ωB97M-V//ωB97X-D3(BJ) gives gaseous Ni(acac) (name: (acetylacetonato)nickel) (remark: not checked against measurements) a first vertical ionization energy of 7.36 eV, an adiabatic ionization energy (AIE) of 7.24 eV, a vertical electron affinity EA_v of 0.02 eV, an EA_adiab of 0.23 eV and an E(neutral) − E(anion) at the anion's equilibrium geometry of 0.44 eV.

DD-r²SCAN gives an oxygen–lanthanum divacancy in rhombohedral LaAlO3 (in its lowest form at each charge) (remark: rough, as the host's stress is far from linear; not checked against measurements) a defect relaxation volume in charge state -1 at E_F = E_VBM of -0.9 Å³, a relaxation volume in charge state -1 with the Fermi level at the conduction band minimum of 0.4 Å³, a ∂E^f/∂ε_biax, (001) plane, tensile ε > 0, q = -1, E_F = VBM of 78 meV/%, a minimum ∂E_form/∂ε over orientations, uniaxial tension along [100] with lateral relaxation, charge state -1, Fermi level at E_v of -35 meV/% and a strain coefficient of the formation energy (tension positive) for uniaxial loading along [100] with free lateral relaxation, most positive over orientations, charge -1, Fermi level at E_V of 45 meV/%.

r²SCAN+rVV10 gives the etch reaction LaCl3(s) + TMEDA(g) → LaCl3(TMEDA)(g) (TMEDA = tetramethylethylenediamine) of solid LaCl3 (P63/m) an energy change of the overall reaction per etched atom of 1.27 eV.

harmonic transition-state theory on r²SCAN+rVV10//rev-vdW-DF2 predicts that Mo(NH)(CO)2* decomposition to MoN(CO)2* + H* over Mo/N-terminated β-Mo2N(001) (remark: the same calculation in rev-vdW-DF2 missed its lab check on barriers) has a log10 of the forward rate constant in s⁻¹ at 200 °C of 4.1, a log10 of the forward rate constant in s⁻¹ at 300 °C of 5.7, a log10 of the forward rate constant in s⁻¹ at 400 °C of 6.8 and a base-10 logarithm of the per-site reverse rate constant in s⁻¹ at 300 °C and unit coverages of 4.7.